{"compound": "reaction N2H4* → 2 NH2* on Ru(0001) precovered with 1.3 dmpd per nm²", "system": "1.59 nm² cell, dmpd: 2,4-dimethylpentadienyl", "method": "rev-vdW-DF2", "remark": "this method missed its lab check on clean surfaces' barriers", "energy barrier for the surface reaction from the adsorbed initial state [eV]": 0.27, "ETS − E(separately adsorbed products) [eV]": 2.01}
{"compound": "breakdown of CF₃C(O)CC(CF)O already adsorbed on rhodium (100) into CF₃C(O)CCO* and CF*", "method": "r²SCAN+rVV10//rev-vdW-DF2", "remark": "the same calculation in rev-vdW-DF2 missed its lab check", "energy barrier for the surface reaction from the adsorbed initial state [eV]": 0.91}